DFT results

RbMnSn$_{4}$ [Pnma] by PBE -> largest atomic spin magnetic moment 3.150 Bohr magnetons
orthorhombic ZnGeN2 [Pna21], +3% biaxial strain in the (001) plane, other dimensions held by HSE06@PBE -> calculated energy gap 2.84 eV [measured: unstrained ZnGeN2 (Pna21): band gap = 3.4 eV (photoluminescence)]